Computed values

According to PET-MAD-S 1.6 (machine-learned potential), cubic BaZrO3 [Pm-3m] (+3% shear strain between [110] and [001]) has a strain-induced change in total energy of 3.622 meV/atom and a shear stress τ of 2.611 GPa.